Simulation summary

crystal	space group	system	method	result
InGa6As5Sb2	Imm2	+2% biaxial strain in the (001) plane, other dimensions held	DFT-PBEsol	minimum optical phonon frequency ω_min at the Γ point (imaginary modes negative) 35.33 cm-1
trigonal Mg3Cd3Se2Te4	No. 156	-0.5% biaxial strain in the (0001) plane	GW (G₀W₀@r²SCAN)	calculated minimum vertical band gap 2.027 eV
tetragonal TaRh2Ga	No. 123	-	DFT-PBEsol	electronic density of states near the Fermi level (within about 0.2 eV) 0.468 states/eV per atom; avg. Fermi velocity vF 6.165 10⁵ m/s; polycrystalline shear modulus in the Voigt-Reuss-Hill approximation 107.7 GPa; E_VRH 281.0 GPa; stiffness matrix element C11 402.1 GPa; stiffness matrix element C12 139.0 GPa
tetragonal MgHg3O4	No. 115	-	LMBJ	calculated minimum vertical band gap 0.216 eV
Ti6HfAl	P-6m2	+1% biaxial strain in the (0001) plane	DFT-r2SCAN	volume per atom 17.9 A^3/atom
SnSiO4	Pmn21	on the lattice of SnGeO4	r²SCAN+rVV10	calculated minimum vertical band gap 1.910 eV
tetragonal V4MoAl	No. 123	at 6 GPa	DFT-HSE06	calculated energy band gap 0.00 eV
orthorhombic FeCoPt2Ni4	No. 21	-	optB86b-vdW	magnetic moment per atom 0.98 Bohr magnetons per atom